Simulation summary

When tetragonal ScZrTaO6 (P42nm) is calculated with DFT-HSE06, the calculated Eg is 5.0 eV.
When rhombohedral ZnHg6Te7 (R3m) is calculated with HISS, the calculated Eg is 0.4 eV.